Calculated properties

tetragonal Sr3Be4N4Te in #140 | r2SCAN | electronic permittivity: 5.36 | lowest optical vibration at Γ: 71 cm⁻¹ | highest vibration at Γ, with the longitudinal shift: 1030 cm⁻¹
tetragonal Pb2OS in #129 | HSE06+D3 | electronic permittivity: 8.24 | lowest optical vibration at Γ: -12 cm⁻¹ | highest vibration at Γ, with the longitudinal shift: 488 cm⁻¹
tetragonal PbZr3Si4O16 in #115 | r2SCAN | electronic permittivity: 4.07
rhombohedral NaLiSc2O4 in #166 | r2SCAN | electronic permittivity: 3.69 | lowest optical vibration at Γ: 85 cm⁻¹ | highest vibration at Γ, with the longitudinal shift: 682 cm⁻¹
tetragonal Rb3WO4F in #140 | r2SCAN | electronic permittivity: 2.49 | lowest optical vibration at Γ: 24 cm⁻¹ | highest vibration at Γ, with the longitudinal shift: 945 cm⁻¹
hexagonal ScGaO3 in #194 | r2SCAN | electronic permittivity: 4.12 | lowest optical vibration at Γ: 115 cm⁻¹ | highest vibration at Γ, with the longitudinal shift: 720 cm⁻¹
trigonal Hg3PCl3 in #164 | r2SCAN | electronic permittivity: 5.34